DFT results

Q: What does HSE06 give for a (101)-oriented intermetallic Hf<sub>4</sub>InSn surface [P4/mcc] (t<sub>film</sub> = 6.5 Å)?
A: The work function is 3.78 eV.